Calculated properties

EAM (force field) gives MoAg (P21/m) (remark: doubtful) a compression modulus of 125 GPa.